First-principles data

Within rev-vdW-DF2, Lu6O12Te [R-3, No. 148] is found to have a formation energy of -3.31 eV per atom.
Cu2Sr2Zn [Immm, No. 71] was studied in DFT (r2SCAN), where its formation energy equals -0.10 eV per atom.
Within BLYP, BiCs3CuRb2Sb [R3m, No. 160] is found to have a formation energy of -0.51 eV per atom.
Within r²SCAN+SOC, As2NbRh [Pnma, No. 62] is found to have a formation energy of -0.66 eV per atom.